DFT results

formula; space group; functional; remark; effective mass of electrons [mₑ]
Ga2SeS; R3m; DFT (LDA); doubtful; 0.34